compound  theory  remark  result
gas-phase reaction SCl2 → SCl + Cl  ωB97M(2)//PBE0-D3(BJ)  not checked against measurements  ΔH<sub>diss</sub>(298 K) of the bond 250.5 kJ mol⁻¹
gas-phase reaction GaMe2I → GaMe2 + I  ωB97M-V//PBE0-D3(BJ)  not checked against measurements  ΔH<sub>diss</sub>(298 K) of the bond 319.4 kJ mol⁻¹; ΔG (298 K, 1 bar) 281 kJ mol⁻¹; ΔG (500 K, 1 bar) 254 kJ mol⁻¹; ΔG (700 K, 1 bar) 227 kJ mol⁻¹